Calculated properties

1. B2S4Sn in Cccm: r2SCAN + spin-orbit coupling intrinsic Seebeck coefficient at 900 K with DOS scattering 508 μV/K